r2SCAN meta-GGA run on NaBe4SbO7 (P6_3mc, no. 186), (11-20) slab, terminated by half a layer of Be2O4 over NaBe2SbO3, from the bulk band edges finished: ionization potential = 7.80 eV
r2SCAN meta-GGA run on magnesium diselenite (MgSe2O5) (Pbcn, no. 60), (010) slab, terminated by Mg over 3 O, 2 Se, 2 O, 2 O, 2 Se, 3 O, Mg and Mg, from the bulk band edges finished: ionization potential = 6.85 eV
HSE06 hybrid DFT run on silver sulfide (Ag2S) (Cmcm, no. 63), (010) slab, terminated by S over Ag, from the bulk band edges finished: ionization potential = 6.56 eV
HSE06 hybrid DFT run on ordered Mg0.5Cd0.5Te (P-4m2, no. 115), (100) slab, terminated by CdTe over MgTe, from the bulk band edges finished: ionization potential = 6.16 eV
HSE06 hybrid DFT run on Ga2SnO4 (Ama2, no. 40), (100) slab, terminated by SnO over O, from the bulk band edges finished: ionization potential = 6.84 eV
HSE06 hybrid DFT run on Ag2Ti2P2S11 (Pnma, no. 62), (101) slab, terminated by 2 S over AgS, from the bulk band edges finished: ionization potential = 6.28 eV
r2SCAN+rVV10 run on ordered ZnTe0.8S0.2 (Imm2, no. 44), (010) slab, terminated by Zn over Te, Te, Zn and ZnS, from the bulk band edges finished: ionization potential = 5.17 eV
HSE06 hybrid DFT run on TiO(SO4)·H2O (P2_12_12_1, no. 19), (010) slab, terminated by O over Ti, O, O, O, OSH2, O, O, OSH2, O, O, O, Ti, O, O, Ti, O, O, O and OSH2, from the bulk band edges finished: ionization potential = 9.73 eV